Q: What does PBE+SOC give for a (110) film of HfRu (about 9 Å thick, with Al for the outermost Hf)?
A: The density of states within about 0.2 eV of the Fermi level is 0.534 states/eV per atom.